According to PBEsol ΔSCF on r2SCAN+rVV10 geometries, a surface Si atom (bonded to 4 Ti and Si, and to Ru of the adsorbate; 0.1 Å above the adsorbate-free surface's top heavy atom) beside intact adsorbed RuCp2 on pristine C54 TiSi2(001) (coverage 0.64 per nm²) (remark: its lab check passed, but had no case like this; the thin slab distorts; the surface is metastable, as it has a lower form; partly dissociated, with a bond stretched by over 18%) has a Si 2p3/2 core-level binding energy (CLBE, Fermi-level reference, aligned to one measured peak) of 99.37 eV and a Si 2p3/2 relative binding energy (substrate line set to zero) of 0.22 eV.
According to r2SCAN-D4//ωB97X-D3(BJ), the CF3CF2CF2CF2CF2CF2 + F channel of gas-phase C6F14 dissociation (parent molecule: perfluorohexane) (remark: not checked against measurements) has an energy required to break the bond at T = 0 K of 5.13 eV.
According to transition-state theory on ωB97M(2)//PBE0-D3(BJ), the gas-phase reaction Zr(NMe2)3(O2CH) → ZrH(NMe2)3 + CO2 (remark: not checked against measurements; the saddle lies below the separated products) has a log10[k∞(200 °C)/s⁻¹] of -7.0, a log10[k∞(300 °C)/s⁻¹] of -3.5 and a log10[k∞(400 °C)/s⁻¹] of -0.9.
At the r2SCAN on r2SCAN+rVV10 geometries level, a surface Co atom (bonded to 7 Si, and to P of the adsorbate; 0.4 Å below the adsorbate-free surface's top heavy atom) beside intact adsorbed PH3 on bare CoSi2(111) slab whose topmost trilayer is Si–Co–Si (coverage 0.91 per nm²) shows a ground-state QTAIM charge of Co of -0.83 e and a Bader atomic charge q(Co) in the core-hole final state, hole charge counted of -0.59 e.
At the transition-state theory on r2SCAN+rVV10 level, the reaction Hf(NMe2)4 → C8H23HfN4* + H* (by C-H scission; Hf(NMe2)4 = tetrakis(dimethylamido)hafnium) at a full inhibitor layer of N,N-dimethylaniline (bound by PhNMe2 → C8H10N* + ½ H2; 1.9 per nm²) on pristine Ru(0001) (1.57 nm² cell, gas at 10 Pa) (remark: not checked against measurements; the inhibitors move aside, over an unknown barrier; with estimated vibrations) shows an Arrhenius E_a of the reaction from the adsorbed state at 250 °C of 1.25 eV, a log10 of the prefactor of the reaction from the adsorbed state in s⁻¹ at 250 °C of 8.6, a log10(k/s⁻¹) from the adsorbed state at 250 °C of -3.4, a decadic logarithm of the reverse reaction rate constant, k in s⁻¹, at 250 °C of 8.4 and a log10 of the reaction probability per impingement at T = 250 °C of -14.6.
According to r2SCAN+rVV10, Al_5 cluster on 1L-WS2 (lowest heaped or upright form) has a shortest Al-Al internuclear distance in the cluster of 2.52 angstrom, a shortest distance to a surface S atom of 2.43 angstrom, a cluster charge by Bader (QTAIM) partitioning of 1.12 e, a net Hirshfeld spin moment of the cluster of 0.4 μB and a cluster–support adhesion energy, E_adh (gas-phase cluster fixed in the adsorbed geometry as reference, positive for binding) of 1.56 eV.
At the r2SCAN with HSE06 band edges level, C_i in aluminum nitride (AlN) (remark: a lower state may be missing; the host's gap may be too narrow) shows a charge-state transition level (2+/+) referenced to the VBM of 2.05 eV, a charge-state transition level (2+/+) under the CBM of 3.55 eV, a charge-state transition level (+/0) referenced to the VBM of 2.87 eV, a donor ionization energy (+/0) of 2.73 eV, an acceptor ionization energy (0/-) of 3.87 eV and a charge-state transition level (0/-) under the CBM of 1.73 eV.
At the PBEsol on r2SCAN geometries level, one impact of a neutral 6.8 eV Xe atom on pristine Pt(111) (incident at 30° from the normal, on a line that passes 1.34 Å from Pt at the top and 1.09 Å from Pt at the top, slab at 0 K, at the moment of the greatest force on the projectile) (remark: not checked against measurements; one trajectory, not a mean) shows an E_pot − E_pot(slab at rest, projectile at ∞) of 2.65 eV.